Relaxed structures from a DFT study of Mo on Ge's site in Ge4Se3S (P-1)

They can include metastable forms and reference structures, such as a clean host or a free molecule. Learned potentials proposed many of the starting structures, and made any amorphous part.

A periodic cell (Ge31MoS8Se24, charge -1, net moment 1 μB), relaxed in HSE06:
64
Lattice="-11.7588 0.0165 -0.0215 3.5389 -2.9523 -10.8487 -3.7098 -11.5476 0.0072" pbc="T T T"
Ge -3.498 -10.51 -9.468
Ge -6.966 -7.656 -9.506
Ge -5.776 -13.463 -9.386
Ge -11.753 -13.431 -9.438
Ge -9.375 -10.607 -9.36
Ge -1.05 -7.71 -9.382
Ge -4.464 -4.804 -9.368
Ge 1.39 -4.757 -9.342
Se -5.999 -10.917 -9.213
Se -9.469 -8.065 -9.19
Se -3.585 -7.979 -9.206
Se -7.002 -5.124 -9.18
Se -8.295 -13.819 -9.147
Se -1.117 -5.164 -9.129
Se -2.409 -13.79 -8.906
Se -0.123 -10.981 -8.924
S -3.188 -10.794 -7.075
S -8.83 -10.939 -7.03
Se -6.531 -7.987 -7.013
S -9.929 -5.224 -7.035
S -4.041 -5.14 -7.019
Se -0.668 -8.138 -6.884
Se -7.469 -2.306 -6.94
Se -1.621 -2.201 -6.895
Ge -6.46 -10.531 -6.723
Ge -9.915 -7.641 -6.679
Ge -4.003 -7.549 -6.705
Ge -7.541 -4.873 -6.67
Ge -1.636 -4.732 -6.655
Ge -4.938 -1.801 -6.652
Ge -0.894 -10.773 -6.494
Ge -2.725 -13.067 -6.434
Mo -12.47 -12.874 -4.96
Ge -10.207 -9.794 -4.173
Ge -11.235 -3.959 -4.244
Ge -6.958 -12.612 -4.062
Ge -7.926 -6.923 -4.124
Ge -2.093 -6.848 -4.099
Ge -5.467 -3.907 -4.082
Se -10.133 -12.304 -3.977
Ge -4.5 -9.637 -4.038
S -8.888 -3.61 -4.026
Se -11.317 -6.51 -3.856
Se -4.482 -12.169 -3.821
S -7.837 -9.319 -3.767
S -2.102 -9.228 -3.799
Se -5.416 -6.465 -3.808
S -3.105 -3.489 -3.744
Se -9.424 -0.712 -2.423
Se -11.812 -3.548 -1.75
Se -10.785 -9.404 -1.708
Se -8.417 -6.393 -1.663
Ge -13.295 -9.885 -1.588
Se -2.515 -6.394 -1.6
Ge -8.558 -3.816 -1.63
Se -6.022 -3.543 -1.638
Se -3.687 -0.621 -1.595
Se -4.935 -9.307 -1.547
Ge -6.216 -1.002 -1.45
Ge -0.002 -1.028 -1.48
Ge -7.471 -9.638 -1.398
Ge -10.901 -6.865 -1.384
Ge -2.576 -3.849 -1.408
Ge -5.018 -6.771 -1.315

A periodic cell (Ge31MoS8Se24, charge -2), relaxed in HSE06 with forces of up to 0.15 eV/Å left:
64
Lattice="-11.7588 0.0165 -0.0215 3.5389 -2.9523 -10.8487 -3.7098 -11.5476 0.0072" pbc="T T T"
Ge -6.961 -7.687 -9.495
Ge -5.784 -13.492 -9.388
Ge -11.715 -13.433 -9.36
Ge -3.464 -10.544 -9.432
Ge -1.028 -7.7 -9.356
Ge -4.464 -4.823 -9.384
Ge -9.387 -10.612 -9.348
Ge 1.391 -4.727 -9.333
Se -8.317 -13.838 -9.173
Se -5.982 -10.94 -9.231
Se -9.467 -8.062 -9.177
Se -3.569 -7.999 -9.212
Se -6.997 -5.153 -9.188
Se -1.118 -5.145 -9.153
Se -2.396 -13.77 -8.889
Se -0.105 -10.996 -8.862
S -3.184 -10.796 -7.059
S -8.81 -10.965 -7.035
Se -6.508 -8.036 -7.016
S -9.92 -5.197 -7.035
S -4.044 -5.163 -7.038
Se -0.669 -8.086 -6.888
Se -7.47 -2.347 -6.864
Se -1.662 -2.219 -6.912
Ge -6.435 -10.58 -6.745
Ge -9.953 -7.608 -6.675
Ge -3.985 -7.576 -6.723
Ge -7.517 -4.899 -6.676
Ge -1.639 -4.736 -6.68
Ge -4.926 -1.833 -6.675
Ge -2.673 -13.071 -6.413
Ge -0.884 -10.898 -6.371
Mo -12.46 -12.862 -4.926
Ge -11.197 -3.935 -4.273
Ge -10.221 -9.799 -4.204
Ge -7.934 -6.902 -4.153
Ge -6.968 -12.596 -4.083
Ge -2.108 -6.824 -4.095
Ge -5.481 -3.886 -4.077
Se -10.116 -12.304 -3.996
Ge -4.519 -9.615 -4.031
S -8.848 -3.646 -4.048
Se -11.331 -6.502 -3.863
Se -4.493 -12.147 -3.82
S -7.844 -9.299 -3.778
S -2.132 -9.192 -3.776
Se -5.427 -6.444 -3.811
S -3.116 -3.47 -3.74
Se -9.424 -0.707 -2.451
Se -11.813 -3.534 -1.773
Se -10.8 -9.401 -1.734
Se -8.428 -6.387 -1.676
Ge -13.307 -9.891 -1.588
Se -2.53 -6.364 -1.594
Ge -8.585 -3.815 -1.649
Se -6.041 -3.523 -1.639
Se -3.697 -0.599 -1.609
Se -4.956 -9.286 -1.543
Ge -6.225 -0.975 -1.467
Ge 0.008 -1.017 -1.489
Ge -7.492 -9.615 -1.411
Ge -10.909 -6.863 -1.397
Ge -2.577 -3.823 -1.409
Ge -5.036 -6.749 -1.318

A periodic cell (Ge31MoS8Se24, charge +4), relaxed in HSE06 with forces of up to 0.18 eV/Å left:
64
Lattice="-11.7588 0.0165 -0.0215 3.5389 -2.9523 -10.8487 -3.7098 -11.5476 0.0072" pbc="T T T"
Ge -3.566 -10.481 -9.57
Ge -1.1 -7.724 -9.452
Ge -6.982 -7.583 -9.5
Ge -11.687 -13.372 -9.371
Ge -5.932 -13.375 -9.382
Ge -9.342 -10.566 -9.352
Ge 1.393 -4.87 -9.364
Ge -4.482 -4.694 -9.259
Se -6.05 -10.858 -9.157
Se -9.474 -8.023 -9.185
Se -3.623 -7.974 -9.221
Se -1.132 -5.178 -9.191
Se -7.022 -5.023 -9.168
Se -2.38 -13.841 -9.083
Se -0.115 -10.91 -8.995
Se -8.337 -13.761 -8.722
S -3.138 -10.85 -7.16
Se -6.568 -7.889 -6.996
S -9.972 -5.196 -7.038
S -3.984 -5.195 -6.958
S -8.917 -10.763 -6.949
Se -0.709 -8.06 -6.919
Se -1.505 -2.277 -6.894
Ge -2.834 -13.132 -6.773
Ge -6.521 -10.409 -6.66
Ge -9.913 -7.617 -6.685
Ge -4.015 -7.608 -6.699
Ge -1.57 -4.889 -6.714
Ge -7.625 -4.836 -6.711
Se -7.691 -2.163 -6.744
Ge -0.843 -10.545 -6.623
Ge -8.934 -13.035 -6.268
Mo -9.125 -1.365 -4.628
Ge -2.933 -1.392 -4.522
Ge -5.309 -4.13 -4.394
Ge -7.923 -6.924 -4.19
Se -10.45 -12.162 -4.065
Ge -4.243 -9.741 -4.104
Ge -10.284 -9.552 -4.131
Ge 0.093 -4.061 -4.089
Se -3.664 -12.33 -4.015
Ge -2.117 -6.877 -4.045
S -9.216 -3.478 -3.989
Se -5.401 -6.602 -3.865
S -7.907 -9.297 -3.824
Se -11.363 -6.494 -3.791
S -2.991 -3.68 -3.837
S -1.946 -9.245 -3.743
Se -9.201 -0.742 -2.125
Se -3.59 -0.737 -2.038
Se -6.038 -3.573 -1.918
Se -8.392 -6.369 -1.684
Ge -8.476 -3.881 -1.654
Se -4.87 -9.454 -1.634
Se -10.724 -9.341 -1.623
Se -11.833 -3.584 -1.615
Ge -6.063 -1.083 -1.582
Ge -13.203 -9.784 -1.478
Ge -7.394 -9.804 -1.504
Se -2.514 -6.454 -1.541
Ge 0.087 -1.077 -1.457
Ge -2.631 -3.9 -1.38
Ge -5.002 -6.894 -1.349
Ge -10.877 -6.792 -1.295

A periodic cell (Ge31MoS8Se24, charge +4), relaxed in HSE06:
64
Lattice="-11.7588 0.0165 -0.0215 3.5389 -2.9523 -10.8487 -3.7098 -11.5476 0.0072" pbc="T T T"
Ge -3.576 -10.474 -9.618
Ge -1.114 -7.704 -9.493
Ge -6.99 -7.58 -9.491
Ge -5.929 -13.403 -9.418
Ge 1.399 -4.868 -9.359
Ge -11.694 -13.381 -9.343
Ge -9.327 -10.56 -9.329
Se -3.637 -7.965 -9.276
Ge -4.511 -4.72 -9.298
Se -6.05 -10.881 -9.183
Se -9.479 -8.02 -9.162
Se -1.135 -5.175 -9.23
Se -2.4 -13.832 -9.105
Se -7.042 -5.037 -9.119
Se -0.095 -10.913 -8.997
Se -8.353 -13.776 -8.812
S -3.15 -10.837 -7.197
Se -6.54 -7.924 -6.99
S -10.007 -5.183 -7.024
S -3.98 -5.188 -6.986
S -8.885 -10.79 -6.949
Se -0.726 -8.059 -6.944
Se -1.543 -2.285 -6.911
Ge -2.884 -13.133 -6.798
Ge -4.006 -7.589 -6.759
Se -7.699 -2.179 -6.757
Ge -6.491 -10.445 -6.678
Ge -9.924 -7.594 -6.659
Ge -1.564 -4.898 -6.736
Ge -0.86 -10.54 -6.626
Ge -7.651 -4.817 -6.615
Ge -8.906 -13.097 -6.312
Mo -9.153 -1.253 -4.682
Ge -2.911 -1.362 -4.453
Ge -5.355 -4.067 -4.303
Ge -7.917 -6.936 -4.16
Ge -4.239 -9.736 -4.119
Ge -10.288 -9.584 -4.112
Ge -2.057 -6.884 -4.065
Ge 0.271 -4.015 -4.084
Se -3.802 -12.31 -3.982
Se -10.412 -12.179 -4.05
S -9.115 -3.538 -3.962
Se -5.4 -6.566 -3.851
S -7.898 -9.316 -3.831
Se -11.31 -6.508 -3.796
S -3.015 -3.659 -3.823
S -1.929 -9.265 -3.746
Se -9.256 -0.741 -2.099
Se -3.566 -0.724 -1.975
Se -6.04 -3.565 -1.862
Se -8.386 -6.374 -1.685
Se -10.714 -9.361 -1.607
Se -4.858 -9.442 -1.638
Se -2.495 -6.459 -1.569
Ge -8.544 -3.834 -1.597
Se -11.851 -3.594 -1.609
Ge -6.07 -1.078 -1.564
Ge -13.201 -9.803 -1.469
Ge -7.386 -9.786 -1.508
Ge -4.975 -6.901 -1.358
Ge -2.635 -3.905 -1.397
Ge 0.044 -1.088 -1.428
Ge -10.853 -6.82 -1.312

A periodic cell (Ge31MoS8Se24, charge +2, net moment 2 μB), relaxed in DD-RSH-CAM:
64
Lattice="-11.7588 0.0165 -0.0215 3.5389 -2.9523 -10.8487 -3.7098 -11.5476 0.0072" pbc="T T T"
Ge -3.574 -10.485 -9.605
Ge -5.941 -13.387 -9.473
Ge -1.103 -7.724 -9.497
Ge -6.982 -7.578 -9.516
Ge -11.707 -13.406 -9.378
Ge -9.33 -10.564 -9.37
Ge 1.401 -4.88 -9.376
Ge -4.499 -4.726 -9.334
Se -6.063 -10.87 -9.198
Se -9.482 -8.016 -9.195
Se -3.626 -7.982 -9.226
Se -1.118 -5.189 -9.189
Se -2.409 -13.849 -9.088
Se -7.028 -5.039 -9.128
Se -0.107 -10.93 -9.015
Se -8.379 -13.766 -8.947
S -3.145 -10.843 -7.178
S -8.909 -10.804 -6.985
Se -6.558 -7.923 -7.005
S -9.997 -5.204 -7.037
S -4 -5.158 -7.005
Se -0.7 -8.066 -6.94
Se -1.589 -2.241 -6.927
Ge -2.911 -13.142 -6.774
Se -7.705 -2.193 -6.788
Ge -6.516 -10.447 -6.675
Ge -9.901 -7.623 -6.682
Ge -4.018 -7.561 -6.69
Ge -1.597 -4.845 -6.689
Ge -0.843 -10.542 -6.64
Ge -7.648 -4.817 -6.606
Ge -8.876 -13.143 -6.386
Mo -12.812 -12.797 -4.681
Ge -2.891 -1.31 -4.373
Ge -7.921 -6.936 -4.171
Ge -5.384 -4.03 -4.204
Ge -4.297 -9.723 -4.1
Ge -10.281 -9.645 -4.146
Ge -2.072 -6.866 -4.085
Ge 0.327 -4.008 -4.101
Se -3.896 -12.309 -3.959
Se -10.336 -12.238 -4.043
Se -5.391 -6.56 -3.859
S -9.048 -3.539 -3.948
S -7.892 -9.333 -3.842
S -1.974 -9.26 -3.777
Se -11.31 -6.503 -3.818
S -2.995 -3.649 -3.827
Se -9.268 -0.722 -2.115
Se -3.501 -0.728 -1.871
Se -8.389 -6.398 -1.679
Se -5.979 -3.584 -1.742
Se -10.755 -9.358 -1.635
Se -4.884 -9.417 -1.622
Se -2.5 -6.462 -1.581
Se -11.829 -3.585 -1.622
Ge -13.239 -9.796 -1.492
Ge -7.408 -9.771 -1.5
Ge -8.521 -3.844 -1.537
Ge -6.03 -1.075 -1.52
Ge -2.618 -3.898 -1.406
Ge 0.048 -1.08 -1.403
Ge -5 -6.865 -1.348
Ge -10.871 -6.813 -1.314

A periodic cell (Ge31MoS8Se24, charge +1, net moment 3 μB), relaxed in DD-RSH-CAM:
64
Lattice="-11.7588 0.0165 -0.0215 3.5389 -2.9523 -10.8487 -3.7098 -11.5476 0.0072" pbc="T T T"
Ge -11.778 -13.411 -9.503
Ge -5.852 -13.415 -9.481
Ge -3.525 -10.503 -9.527
Ge -1.076 -7.732 -9.459
Ge -6.961 -7.621 -9.545
Ge -9.327 -10.587 -9.402
Ge -4.469 -4.779 -9.377
Ge 1.399 -4.847 -9.372
Se -6.02 -10.889 -9.202
Se -9.464 -8.044 -9.215
Se -3.599 -7.99 -9.198
Se -7.004 -5.087 -9.193
Se -8.339 -13.797 -9.118
Se -1.11 -5.203 -9.139
Se -2.464 -13.836 -9.043
Se -0.108 -10.94 -9.029
S -3.128 -10.857 -7.112
S -8.875 -10.88 -7.037
Se -6.552 -7.947 -7.026
S -9.932 -5.231 -7.043
S -4.026 -5.135 -7.018
Se -7.576 -2.275 -6.959
Se -0.658 -8.125 -6.908
Se -1.649 -2.211 -6.937
Ge -2.937 -13.183 -6.656
Ge -6.499 -10.481 -6.689
Ge -9.854 -7.648 -6.692
Ge -4.023 -7.541 -6.678
Ge -7.557 -4.87 -6.672
Ge -1.635 -4.786 -6.654
Ge -8.756 -13.271 -6.593
Ge -0.812 -10.605 -6.637
Mo -8.774 -1.328 -4.821
Ge -10.218 -9.702 -4.154
Ge -11.31 -3.984 -4.187
Ge -4.454 -9.664 -4.051
Ge -7.908 -6.918 -4.144
Ge -2.087 -6.867 -4.105
Ge -5.417 -3.949 -4.121
Ge -3.163 -1.116 -4.103
Se -10.137 -12.273 -3.991
S -8.905 -3.607 -3.978
Se -4.381 -12.224 -3.855
S -7.85 -9.32 -3.789
S -2.063 -9.258 -3.806
Se -11.299 -6.506 -3.846
Se -5.388 -6.5 -3.824
S -3.053 -3.532 -3.759
Se -9.39 -0.709 -2.297
Se -10.776 -9.378 -1.675
Se -8.38 -6.401 -1.661
Se -11.808 -3.575 -1.699
Se -5.989 -3.558 -1.657
Ge -13.282 -9.836 -1.557
Se -4.926 -9.337 -1.553
Se -2.491 -6.438 -1.599
Ge -8.523 -3.835 -1.557
Se -3.62 -0.655 -1.628
Ge -0.006 -1.059 -1.452
Ge -7.459 -9.668 -1.411
Ge -2.585 -3.893 -1.397
Ge -6.149 -1.034 -1.437
Ge -10.87 -6.831 -1.346
Ge -5.001 -6.795 -1.315

A periodic cell (Ge31MoS8Se24, net moment 2 μB), relaxed in DD-RSH-CAM:
64
Lattice="-11.7588 0.0165 -0.0215 3.5389 -2.9523 -10.8487 -3.7098 -11.5476 0.0072" pbc="T T T"
Ge -11.776 -13.406 -9.503
Ge -3.52 -10.505 -9.488
Ge -6.968 -7.632 -9.54
Ge -5.832 -13.43 -9.447
Ge -9.355 -10.588 -9.382
Ge -1.065 -7.72 -9.435
Ge -4.475 -4.788 -9.378
Ge 1.391 -4.805 -9.351
Se -6.023 -10.896 -9.215
Se -9.473 -8.045 -9.2
Se -3.597 -7.982 -9.21
Se -7.012 -5.099 -9.187
Se -8.332 -13.802 -9.135
Se -1.117 -5.18 -9.139
Se -2.453 -13.807 -8.985
Se -0.124 -10.95 -8.975
S -3.168 -10.823 -7.079
S -8.858 -10.898 -7.028
Se -6.545 -7.961 -7.027
S -9.936 -5.221 -7.027
S -4.032 -5.134 -7.02
Se -7.542 -2.285 -6.976
Se -0.678 -8.136 -6.902
Se -1.653 -2.194 -6.921
Ge -6.478 -10.5 -6.706
Ge -9.901 -7.643 -6.673
Ge -4.014 -7.542 -6.696
Ge -7.557 -4.864 -6.659
Ge -1.639 -4.755 -6.653
Ge -8.72 -13.295 -6.611
Ge -2.861 -13.145 -6.559
Ge -0.848 -10.687 -6.557
Mo -8.78 -1.318 -4.906
Ge -10.203 -9.772 -4.187
Ge -11.233 -3.975 -4.244
Ge -4.473 -9.653 -4.056
Ge -7.913 -6.925 -4.14
Ge -2.076 -6.865 -4.121
Ge -5.434 -3.934 -4.112
Ge -3.182 -1.11 -4.112
Se -10.141 -12.295 -3.988
S -8.889 -3.596 -3.989
Se -4.403 -12.203 -3.852
Se -11.294 -6.52 -3.862
S -7.835 -9.322 -3.789
S -2.083 -9.252 -3.809
Se -5.393 -6.489 -3.821
S -3.067 -3.527 -3.764
Se -9.396 -0.703 -2.349
Se -10.776 -9.401 -1.701
Se -8.396 -6.404 -1.666
Se -11.792 -3.571 -1.738
Se -5.984 -3.569 -1.653
Ge -13.285 -9.851 -1.569
Se -2.498 -6.423 -1.611
Ge -8.528 -3.83 -1.584
Se -3.624 -0.646 -1.63
Se -4.926 -9.332 -1.549
Ge 0.01 -1.056 -1.466
Ge -6.153 -1.036 -1.454
Ge -7.464 -9.66 -1.413
Ge -10.886 -6.859 -1.372
Ge -2.564 -3.877 -1.41
Ge -5.004 -6.789 -1.314

A periodic cell (Ge31MoS8Se24, charge -1, net moment 1 μB), relaxed in DD-RSH-CAM with forces of up to 0.11 eV/Å left:
64
Lattice="-11.7588 0.0165 -0.0215 3.5389 -2.9523 -10.8487 -3.7098 -11.5476 0.0072" pbc="T T T"
Ge -11.753 -13.432 -9.45
Ge -3.498 -10.51 -9.475
Ge -6.968 -7.656 -9.517
Ge -5.779 -13.464 -9.399
Ge -9.372 -10.608 -9.365
Ge -1.053 -7.71 -9.396
Ge -4.46 -4.806 -9.37
Ge 1.39 -4.76 -9.348
Se -6.004 -10.916 -9.216
Se -9.472 -8.062 -9.191
Se -3.591 -7.977 -9.206
Se -7.003 -5.121 -9.183
Se -8.299 -13.817 -9.148
Se -1.12 -5.162 -9.132
Se -2.415 -13.79 -8.914
Se -0.124 -10.978 -8.93
S -3.193 -10.794 -7.074
S -8.833 -10.937 -7.027
Se -6.535 -7.981 -7.013
S -9.931 -5.224 -7.032
S -4.041 -5.139 -7.012
Se -0.674 -8.132 -6.886
Se -7.47 -2.302 -6.94
Se -1.63 -2.196 -6.898
Ge -6.463 -10.53 -6.715
Ge -9.916 -7.64 -6.668
Ge -4.003 -7.548 -6.694
Ge -7.542 -4.869 -6.662
Ge -1.635 -4.731 -6.646
Ge -4.94 -1.8 -6.642
Ge -0.898 -10.764 -6.493
Ge -2.741 -13.068 -6.439
Mo -12.467 -12.875 -4.95
Ge -11.231 -3.96 -4.252
Ge -10.206 -9.796 -4.18
Ge -6.957 -12.614 -4.071
Ge -7.925 -6.926 -4.135
Ge -2.091 -6.852 -4.111
Ge -5.466 -3.907 -4.089
Se -10.134 -12.312 -3.973
Ge -4.501 -9.637 -4.046
S -8.882 -3.609 -4.026
Se -11.312 -6.512 -3.854
Se -4.476 -12.173 -3.823
S -7.836 -9.321 -3.77
S -2.101 -9.233 -3.802
Se -5.411 -6.469 -3.809
S -3.103 -3.491 -3.748
Se -9.417 -0.715 -2.412
Se -10.779 -9.407 -1.704
Se -8.413 -6.396 -1.662
Se -11.809 -3.552 -1.747
Ge -13.294 -9.882 -1.583
Se -2.512 -6.394 -1.601
Ge -8.557 -3.816 -1.624
Se -6.016 -3.545 -1.634
Se -3.681 -0.623 -1.595
Se -4.93 -9.31 -1.543
Ge -0.001 -1.029 -1.471
Ge -7.471 -9.636 -1.393
Ge -10.9 -6.865 -1.371
Ge -2.578 -3.847 -1.403
Ge -6.213 -1.001 -1.436
Ge -5.018 -6.772 -1.305

A periodic cell (Ge31MoS8Se24, charge -2), relaxed in DD-RSH-CAM with forces of up to 0.18 eV/Å left:
64
Lattice="-11.7588 0.0165 -0.0215 3.5389 -2.9523 -10.8487 -3.7098 -11.5476 0.0072" pbc="T T T"
Ge -6.962 -7.686 -9.505
Ge -5.783 -13.494 -9.4
Ge -11.712 -13.436 -9.37
Ge -9.382 -10.612 -9.354
Ge -3.464 -10.546 -9.438
Ge -1.032 -7.702 -9.367
Ge -4.459 -4.826 -9.387
Ge 1.392 -4.732 -9.339
Se -8.319 -13.836 -9.172
Se -5.985 -10.939 -9.233
Se -9.47 -8.06 -9.177
Se -3.575 -7.997 -9.212
Se -6.998 -5.149 -9.191
Se -1.12 -5.145 -9.154
Se -2.398 -13.771 -8.893
Se -0.105 -10.994 -8.868
S -3.187 -10.794 -7.056
S -8.813 -10.961 -7.032
Se -6.512 -8.033 -7.016
S -9.923 -5.197 -7.032
S -4.043 -5.161 -7.032
Se -0.676 -8.089 -6.887
Se -7.475 -2.342 -6.862
Se -1.666 -2.216 -6.913
Ge -6.436 -10.58 -6.737
Ge -9.954 -7.608 -6.663
Ge -3.986 -7.574 -6.712
Ge -7.518 -4.897 -6.667
Ge -1.637 -4.737 -6.67
Ge -4.93 -1.829 -6.666
Ge -2.691 -13.072 -6.414
Ge -0.885 -10.882 -6.374
Mo -12.46 -12.862 -4.919
Ge -11.189 -3.935 -4.281
Ge -10.218 -9.802 -4.209
Ge -7.933 -6.902 -4.165
Ge -6.97 -12.598 -4.093
Ge -2.108 -6.826 -4.106
Ge -5.48 -3.885 -4.083
S -8.84 -3.639 -4.051
Se -10.122 -12.312 -3.996
Ge -4.519 -9.614 -4.036
Se -11.327 -6.504 -3.861
Se -4.49 -12.15 -3.821
S -7.841 -9.3 -3.782
S -2.129 -9.197 -3.781
Se -5.422 -6.447 -3.812
S -3.114 -3.472 -3.744
Se -9.418 -0.709 -2.45
Se -11.81 -3.537 -1.771
Se -10.796 -9.405 -1.73
Se -8.424 -6.388 -1.676
Ge -13.309 -9.889 -1.583
Se -2.527 -6.365 -1.594
Ge -8.586 -3.813 -1.645
Se -6.037 -3.525 -1.635
Se -3.693 -0.599 -1.609
Se -4.954 -9.289 -1.538
Ge -6.224 -0.973 -1.455
Ge 0.011 -1.017 -1.48
Ge -7.493 -9.613 -1.407
Ge -10.907 -6.863 -1.385
Ge -2.58 -3.82 -1.404
Ge -5.036 -6.749 -1.309

A periodic cell (Ge31MoS8Se24, charge +4), relaxed in DD-RSH-CAM with forces of up to 0.16 eV/Å left:
64
Lattice="-11.7588 0.0165 -0.0215 3.5389 -2.9523 -10.8487 -3.7098 -11.5476 0.0072" pbc="T T T"
Ge -3.561 -10.482 -9.577
Ge -1.102 -7.721 -9.462
Ge -6.984 -7.581 -9.513
Ge -11.689 -13.378 -9.383
Ge -5.935 -13.379 -9.397
Ge -9.337 -10.572 -9.358
Ge 1.394 -4.872 -9.372
Ge -4.48 -4.7 -9.265
Se -6.048 -10.858 -9.157
Se -9.477 -8.025 -9.185
Se -3.627 -7.972 -9.223
Se -1.138 -5.171 -9.197
Se -7.024 -5.018 -9.175
Se -2.387 -13.844 -9.091
Se -0.112 -10.911 -8.996
Se -8.34 -13.766 -8.723
S -3.141 -10.848 -7.164
Se -6.571 -7.882 -6.996
S -9.975 -5.196 -7.038
S -3.984 -5.195 -6.953
S -8.915 -10.763 -6.948
Se -0.716 -8.053 -6.922
Se -1.516 -2.278 -6.9
Ge -2.836 -13.135 -6.767
Ge -9.918 -7.615 -6.675
Ge -4.014 -7.608 -6.689
Ge -1.568 -4.888 -6.706
Ge -7.628 -4.833 -6.704
Se -7.699 -2.162 -6.741
Ge -0.845 -10.546 -6.615
Ge -6.522 -10.408 -6.649
Ge -8.94 -13.035 -6.251
Mo -9.127 -1.361 -4.633
Ge -2.923 -1.388 -4.539
Ge -5.3 -4.124 -4.405
Ge -7.925 -6.927 -4.199
Se -10.445 -12.169 -4.062
Ge -4.246 -9.744 -4.113
Ge -10.283 -9.563 -4.137
Ge 0.112 -4.055 -4.088
Se -3.67 -12.333 -4.013
Ge -2.114 -6.876 -4.048
S -9.212 -3.483 -3.981
Se -5.399 -6.6 -3.863
S -7.903 -9.301 -3.826
Se -11.358 -6.497 -3.788
S -2.984 -3.675 -3.835
S -1.948 -9.244 -3.746
Se -9.199 -0.741 -2.125
Se -3.582 -0.735 -2.042
Se -6.039 -3.577 -1.924
Se -8.388 -6.37 -1.686
Ge -8.485 -3.874 -1.653
Se -4.868 -9.457 -1.629
Se -10.719 -9.346 -1.618
Se -11.838 -3.582 -1.603
Ge -6.059 -1.084 -1.577
Ge -13.206 -9.786 -1.472
Ge -7.394 -9.803 -1.499
Se -2.511 -6.452 -1.534
Ge -2.636 -3.892 -1.371
Ge 0.086 -1.074 -1.443
Ge -5 -6.894 -1.339
Ge -10.872 -6.795 -1.286

A periodic cell (Ge31MoS8Se24, charge +4), relaxed in DD-RSH-CAM:
64
Lattice="-11.7588 0.0165 -0.0215 3.5389 -2.9523 -10.8487 -3.7098 -11.5476 0.0072" pbc="T T T"
Ge -3.574 -10.477 -9.633
Ge -1.118 -7.701 -9.515
Ge -6.995 -7.577 -9.504
Ge -11.696 -13.387 -9.361
Ge -5.938 -13.407 -9.441
Ge 1.398 -4.87 -9.365
Ge -9.319 -10.562 -9.331
Se -3.642 -7.965 -9.286
Ge -4.516 -4.723 -9.306
Se -6.05 -10.883 -9.188
Se -9.484 -8.017 -9.16
Se -1.141 -5.169 -9.24
Se -2.409 -13.833 -9.115
Se -7.049 -5.034 -9.113
Se -0.09 -10.913 -9.006
Se -8.363 -13.777 -8.823
S -3.152 -10.834 -7.202
Se -0.732 -8.047 -6.955
Se -6.536 -7.927 -6.991
S -10.02 -5.175 -7.019
S -3.98 -5.186 -6.984
S -8.887 -10.79 -6.945
Se -1.557 -2.286 -6.918
Ge -2.894 -13.134 -6.799
Ge -4 -7.589 -6.757
Se -7.713 -2.176 -6.763
Ge -6.493 -10.45 -6.669
Ge -1.564 -4.901 -6.733
Ge -0.858 -10.534 -6.626
Ge -9.931 -7.586 -6.646
Ge -7.663 -4.806 -6.592
Ge -8.912 -13.103 -6.293
Mo -12.86 -12.798 -4.668
Ge -2.887 -1.354 -4.46
Ge -5.343 -4.062 -4.308
Ge -7.91 -6.943 -4.172
Ge -4.25 -9.734 -4.121
Ge -10.283 -9.593 -4.125
Ge -2.05 -6.887 -4.074
Ge 0.291 -4.012 -4.088
Se -3.828 -12.313 -3.97
Se -10.402 -12.19 -4.043
S -9.098 -3.542 -3.955
S -7.891 -9.325 -3.836
S -1.935 -9.271 -3.753
Se -5.39 -6.568 -3.849
Se -11.299 -6.511 -3.796
S -3.002 -3.657 -3.824
Se -9.265 -0.74 -2.087
Se -3.554 -0.722 -1.964
Se -6.028 -3.57 -1.858
Se -8.38 -6.379 -1.689
Se -10.713 -9.365 -1.609
Se -4.858 -9.439 -1.63
Se -2.491 -6.458 -1.571
Ge -8.542 -3.831 -1.581
Se -11.85 -3.595 -1.602
Ge -13.206 -9.801 -1.466
Ge -7.389 -9.782 -1.501
Ge -6.059 -1.08 -1.546
Ge -2.636 -3.9 -1.392
Ge 0.033 -1.088 -1.403
Ge -4.973 -6.895 -1.346
Ge -10.848 -6.823 -1.3
